C6 Ti1 Zr5 in P-1, fluorine-for-carbon substitution (next to 6 Zr), 1 out of 18 by HISS → DOS near EF (about ±0.4 eV) 0.125 states/eV per atom
Au6 La1 in C2/c, neutral gold vacancy (site 1 of 3), 28-atom host supercell, Au-rich regime by hybrid DFT (HSE06) (remark: doubtful: it includes the strain energy of another functional's geometry) → formation energy 0.80 eV
CaPd2Ga3 in P6/mmm, Ta substituting for Ca, 1 in 6 by hybrid DFT (HSE06) → DOS near EF (about ±0.4 eV) 0.317 states/eV per atom
Ag1 O6 V2 in P-1, neutral oxygen vacancy (site 3 of 3), cell size N_atoms = 36 by r²SCAN0 → calculated width of the largest electronic gap close to EF 1.228 eV, calculated HOMO-LUMO energy gap ΔEHL 1.092 eV, net magnetic moment of the simulation cell (spin only) 2 Bohr magnetons, highest spin magnetic moment among all atomic sites 0.593 Bohr magnetons
Au4 Ru1 Sc5 in P4/mmm, lutetium-for-scandium substitution (site 1 of 3), with 20% lutetium by PBEsol+DMFT → max. long-lived d moment (PM state) 0.041 Bohr magnetons, largest instantaneous d-shell magnetic moment 1.439 Bohr magnetons
Ba1 In1 Sr1, (110) film, thickness ≈ 14 Å, Na substituted for the outermost Ba by HISS → calculated VBM–CBM gap 0.00 eV
Al3 Fe8 Nb1 in P3m1, neutral niobium-on-aluminum antisite (next to 3 Al, 12 Fe and 1 Nb), 36-atom supercell, referenced to the pure elements by DFT (r2SCAN) → formation energy -0.12 eV
βII-lithium iron silicate, chromium-for-iron substitution, 1 out of 4 by hybrid DFT (HSE06) → calculated width of the largest electronic gap close to EF 3.274 eV, calculated HOMO-LUMO energy gap ΔEHL 3.274 eV, net magnetic moment of the simulation cell (spin only) 16 Bohr magnetons, highest spin magnetic moment among all atomic sites 3.650 Bohr magnetons
As1 Sc2 Se1 (11-20) surface in R-3m, slab thickness = 3.8 Å by hybrid DFT (HSE06) → electron work function 3.23 eV
Mn1 Ni1 Se3 in R-3 by DFT (LDA) (remark: not the ground state; doubtful: it includes the strain energy of another functional's geometry) → formation energy per atom -0.25 eV atom⁻¹
In5GaP4Sb2 in P3m1, neutral In vacancy (site 3 of 5), 36-atom cell, from the pure elements by r²SCAN+D3(BJ) → formation energy 1.49 eV
Ir4 Sc1 Y3 in P4/mmm, neutral iridium-on-scandium antisite, cell size N_atoms = 32 by HSE12s → DOS near EF (about ±0.4 eV) 0.347 states/eV per atom